SnGe (#119) by WC (remark: doubtful: it includes the strain energy of another functional's geometry) => energy of mixing from Ge and Sn in the Fd-3m structure 29.36 meV/atom